DFT results

Formula & Symmetry & System & Method & Remark & Result \\
\hline
Mg2Zn3O5 & R3m & N substituting for O (site 4 of 5), 1 in 15 & PW91 & doubtful: the moment doesn't fit the electron count, so bands are partly filled on this k-mesh & total magnetization of the cell 0.781 Bohr magnetons; largest on-site spin moment 0.375 Bohr magnetons \\
Ti3AlN4 & P-43m & - & GGA-PBE & - & D(E) averaged from about 0.4 eV below to about 0.4 eV above E$_F$ 0.516 states/eV per atom \\
InCu3O2 & R-3m & - & RPBE & - & D(E) averaged from about 0.2 eV below to about 0.2 eV above E$_F$ 0.050 states/eV per atom \\
Li$_3$Cl$_2$Br & C2/m & sulfur on the bromine site (S$_{Br}$), sublattice concentration 1/5 & HSE06@PBE & - & calculated largest eigenvalue gap in the neighborhood of the Fermi level 4.366 eV; calculated ε(lowest unoccupied) − ε(highest occupied) 1.919 eV; total magnetization of the cell 1 Bohr magnetons; largest on-site spin moment 0.386 Bohr magnetons \\